crystal & case & functional & remark & base-10 logarithm of the per-site reverse rate constant in s⁻¹ at 300 °C and unit coverages \\
\hline
HCOOH(ads) → CHOH(ads) + O(ads) on acetylacetonate-covered Ru(0001) (2.5 ligands/nm²) & 1.59 nm² cell, acac: acetylacetonate & harmonic transition-state theory on RPBE//rev-vdW-DF2 & - & 1.2 \\
reaction AlH(EtCp)* → AlH* + (EtCp)* on Al/Ru-terminated RuAl(110) & - & harmonic transition-state theory on r2SCAN+rVV10//rev-vdW-DF2 & the same calculation in rev-vdW-DF2 missed its lab check on barriers; the slab's lower magnetic state isn't used & 6.7 \\
the reaction Al(CH3)3F* + WOF3* → Al(CH3)2F* + WO(CH3)F3* on W(110) & - & harmonic transition-state theory on r2SCAN+rVV10//rev-vdW-DF2 & the same calculation in rev-vdW-DF2 missed its lab check on barriers; a bond is so stretched that an adsorbate may be little more than its pieces; a lower path, on which other bonds change too, may exist; further bonds break past the saddle & -5.0 \\
the reaction SiH2Cl2* → SiH2Cl* + Cl* on Si-terminated NbSi2(10-12) precovered with 7.8 CH3 per nm² & 1.53 nm² cell & harmonic transition-state theory on optB88-vdW//rev-vdW-DF2 & the same calculation in rev-vdW-DF2 missed its lab check on clean surfaces' barriers; the surface itself rearranges; the layer rearranges into a higher form than its reference, and a lower one may exist; may include a further rebuilding of the surface & 1.5 \\